DFT results

LDA predicts that ordered Cd<sub>0.5</sub>Zn<sub>0.5</sub>O in I4<sub>1</sub>/amd has a calculated band gap of 0.00 eV. r2SCAN gives Zn<sub>2</sub>SnRb<sub>2</sub>Te<sub>4</sub> in C2/m a calculated band gap of 0.63 eV.